DFT results

[MACE-MPA-0 (machine-learned potential)] Ru (ruthenium), (101̄0) facet, 7.1 Å slab: surface energy γ = 2.86 J/m²
[PBE+D4] rhombohedral BiGaCS in R3m, rhombohedral, two-dimensional (2D) nanosheet, number of layers: 3 (remark: doubtful): ionisation energy = 6.23 eV
[DFT-LDA] monoclinic ordered Zr₀.₅Ti₀.₅O₂ in P2₁, monoclinic, (100) facet, 4.8 Å slab: surface energy γ = 1.47 J/m²
[MACE-MPA-0 (machine-learned potential)] rhombohedral Al₂CS in R3m, rhombohedral: cell volume per atom = 15.6 Å^3/atom
[r²SCAN] trigonal WPN in P3m1, trigonal: Debye temperature derived from elastic moduli = 556.2 K
[PW91] tetragonal TlAlSe₂ in I4/mcm, tetragonal (remark: doubtful: it includes the strain energy of another functional's geometry): formation energy per atom = -0.75 eV atom⁻¹
[GGA-PBEsol] VOCl (vanadium(III) oxychloride), Se substituting for Cl (Se_Cl) in a sheet, Se doping level: 12.5%: average DOS within approximately ±0.4 eV of the Fermi level = 0.702 states/eV per atom, electron spin polarization in an energy window around EF = 94.43 %, net spin magnetisation per cell = 15 μB, maximum atom-resolved spin moment = 1.799 μB
[GGA-PBEsol] orthorhombic Fe₄Pt₅Ni₇ in Cmm2, orthorhombic, Ir substituting for Pt (Ir_Pt) (site 4 of 4), Ir doping level: 20%: average DOS within approximately ±0.4 eV of the Fermi level = 0.990 states/eV per atom, electron spin polarization in an energy window around EF = -34.39 %, maximum atom-resolved spin moment = 3.031 μB